| crystal | symmetry | case | method | lattice thermal conductivity within one 100 nm grain (a) [W/(m K)] | lattice thermal conductivity within one 100 nm grain (b) [W/(m K)] | lattice thermal conductivity within one 100 nm grain (c) [W/(m K)] |
|---|---|---|---|---|---|---|
| La3AlS6 | Cmc2_1, #36 | at 600 K | r2SCAN+rVV10 | 1.2 | 1.1 | 1.4 |